Calculated properties

Task: estimate the TPSS result for the (1 1 0) facet of chalcopyrite MgSiN₂ (d_slab = 9.8 Å).
Answer: ionization potential (IP) 5.30 eV

Q: What does DFT (PBE) give for the (100) surface of Mo2SiGe in P21 (14.8 Å film)?
A: The DOS within ~0.2 eV of E_F is 0.725 states/eV per atom.

Q: What does DFT (PBEsol) give for cobalt incorporated on the nickel sublattice in NiPd in R3̄m (sublattice concentration 1/16)?
A: The substitutional energy is 0.00 eV.

Q: What does DFT (PBE) give for Nb₂YLaO₈ in C2?
A: The hole eff. mass (directional harmonic avg.) is 1.824 mₑ.

Task: estimate the DFT-LDA result for AlAsO₄ in I4̄ (remark: doubtful).
Answer: hole eff. mass (directional harmonic avg.) 8.003 mₑ

Q: What does AM05 give for the (1 1 0) facet of B2 AuLu (d_slab = 20.0 Å)?
A: The work function is 3.09 eV.

Q: What does HSE06@PBE give for a neutral gallium antisite on the aluminum site (next to 1 As and 3 P) in Al₂GaPAs₂ in P3m1 (24-site supercell)?
A: The theoretical largest energy gap near the Fermi level is 1.941 eV and the theoretical HOMO-LUMO energy gap ΔE_HL is 1.941 eV.

Task: estimate the DFT-LDA result for lead incorporated on the aluminum sublattice in 2H-AlP (sublattice concentration 1/18) (remark: doubtful: it includes the strain energy of another functional's geometry).
Answer: substitutional energy 2.51 eV